{"compound": "amorphous form of InGaZnO4", "system": "O atom (bonded to 1 In, 1 Ga and 2 Zn; to 1 In, 1 Ga and 1 Zn without the defect; 2.54 Å from the defect) at interstitial H (charge -1; as H on metal; nearest metals Zn at 1.6 Å, Ga at 1.7 Å, Zn at 3.0 Å, Zn at 3.2 Å and Ga at 3.3 Å)", "method": "r2SCAN meta-GGA", "remark": "such values missed their lab check; a learned potential made the glass; usually not the lowest form at this charge", "quadrupole coupling C_Q of ¹⁷O [MHz]": 3.50, "field-gradient asymmetry η": 0.08}